Compound	Method	Heat of formation [eV/atom]	experiment
lime (CaO)	revPBE+D3	-3.1	formation enthalpy -636 kJ/mol (298 K)